Calculated properties

r2SCAN + spin-orbit coupling gives rhombohedral HfS2 (hafnium(IV) sulfide) (R-3m) (remark: The undoped crystal's own electrons and holes change the coefficient by 10 μV/K or more up to 10¹⁸ per cm³ at 900 K, and the second set's often at heavier doping and lower temperature too. Those values hang on the gap, and on giving electrons and holes the same relaxation time. r2SCAN usually makes a gap too narrow. HSE06 gives these bands a gap of 1.80 eV) an intrinsic Saa(600 K) of -745 uV/K, an intrinsic Saa(900 K) of -450 uV/K, a c-axis Seebeck coefficient αc (undoped, T = 600 K) of 850 uV/K and a c-axis Seebeck coefficient αc (undoped, T = 900 K) of 638 uV/K.

r2SCAN + spin-orbit coupling gives hole carriers in tetragonal Ag2ZnSiTe4 (I-42m) (remark: The undoped crystal's own electrons and holes change the coefficient by 10 μV/K or more up to 10¹⁸ per cm³ at 600 K and up to 10¹⁹ at 900 K, and the second set's often at heavier doping and lower temperature too. Those values, of which some even have their sign reversed, hang on the gap, and on giving electrons and holes the same relaxation time. r2SCAN usually makes a gap too narrow. HSE06 gives these bands a gap of 0.75 eV) a thermoelectric power (TEP) at 300 K with doping of 1e+18 per cubic centimetre of 325 uV/K, a thermoelectric power (TEP) at 300 K with doping of 1e+19 per cubic centimetre of 174 uV/K, a thermoelectric power (TEP) at 300 K with doping of 1e+20 per cubic centimetre of 106 uV/K and a thermoelectric power (TEP) at 300 K with doping of 1e+21 per cubic centimetre of 52 uV/K.

PBEsol + spin-orbit coupling predicts that Zr5AlSn3 (P63/mcm) has an a-axis plasma energy of 1.8 eV and a c-axis plasma frequency of 3.9 eV.

DFT-r2SCAN predicts that La3Al5O12 garnet has a highest polar LO phonon frequency of 798 1/cm.

DFT-r2SCAN gives Y2VO4(PO4) (I-4m2) (at 600 K) a grain-interior phonon thermal conductivity parallel to a at 100 nm grain size of 3.2 W/m-K, a b-axis lattice thermal conductivity of a single 100 nm grain of 3.2 W/m-K and a κL ∥ c (within one 100 nm grain) of 4.6 W/m-K.

DFT-r2SCAN predicts that tetragonal Ti3Pt4Sb4 (I-42m) has a C11 of 185 GPa, a C12 of 112 GPa, a C13 of 108 GPa, a C33 of 180 GPa, a C44 of 59.4 GPa and a C66 of 66.0 GPa.

r2SCAN+U gives orthorhombic MgV2O5 (Cmcm) (evaluated at temperature T = 600 K) an upper cut-off frequency enclosing 50% of the integrated spectral thermal conductivity κ(ω) of 69 1/cm and an upper cut-off frequency enclosing 90% of the integrated spectral thermal conductivity κ(ω) of 529 1/cm.

r2SCAN+rVV10 predicts that cubic Hg3Te2Br2 (I213) (remark: without LO-TO splitting) has a top zone-centre optical mode of 181 1/cm.

DFT-HSE06 gives hole carriers in rhombohedral KTbS2 (R-3m) a maximum S²σ/τ at 300 K of 11 ×10¹⁰ W/(m K² s), a maximum S²σ/τ at 600 K of 26 ×10¹⁰ W/(m K² s) and a maximum S²σ/τ at 900 K of 46 ×10¹⁰ W/(m K² s).

r2SCAN+rVV10 predicts that HgCdTe2 (P3m1) (at 300 K) has an upper cut-off frequency enclosing 50% of the integrated spectral thermal conductivity κ(ω) of 26 1/cm and an upper cut-off frequency enclosing 90% of the integrated spectral thermal conductivity κ(ω) of 74 1/cm.

HSE06 + spin-orbit coupling predicts that hole carriers in triclinic NaZn2(HPO4)(PO4) (P-1) (remark: The holes are so heavy that they may hop rather than move in bands, which the calculation assumes) has a thermoelectric power (TEP) at 300 K with doping of 1e+18 per cubic centimetre of 745 uV/K, a thermoelectric power (TEP) at 300 K with doping of 1e+19 per cubic centimetre of 547 uV/K, a thermoelectric power (TEP) at 300 K with doping of 1e+20 per cubic centimetre of 348 uV/K and a thermoelectric power (TEP) at 300 K with doping of 1e+21 per cubic centimetre of 150 uV/K.

DFT-r2SCAN predicts that orthorhombic Ca2MgAsP (Cmc21) (evaluated at temperature T = 300 K) has an ω at 50% κph accumulation (100 nm grains) of 74 1/cm and an ω at 90% κph accumulation (100 nm grains) of 180 1/cm.

PBEsol + spin-orbit coupling predicts that orthorhombic YbPdAl2 (Cmcm) has a maximum phonon energy of 40 meV.

r2SCAN+rVV10 gives orthorhombic Ba2GdInSe5 (Cmc21) (evaluated at temperature T = 600 K) a median vg of heat-carrying phonons along the direction of lowest κ of 1.2 km/s and a median relaxation time τ of the heat carriers in the most thermally resistive direction of 9.9 ps.

DFT-r2SCAN predicts that rhombohedral La3ScO6 (R-3) has a gravimetric heat capacity at constant volume (298 K) of 0.378 kJ/(kg K).

r2SCAN+rVV10 and r2SCAN predicts that rhombohedral SrS2O6 (strontium dithionate) (R3) has a max. longitudinal piezo coefficient e of 0.14 C/m2, a hydrostatic piezoelectric strain coefficient (magnitude) of 6.7 pC/N, a highest thickness coupling coefficient k_t² of 1.9 %, a max. thickness-shear k² of 9.9 %, a maximum effective transverse piezoelectric stress constant of a clamped thin film of 0.25 C/m2 and a maximum energy harvesting figure of merit of 1.7 GPa.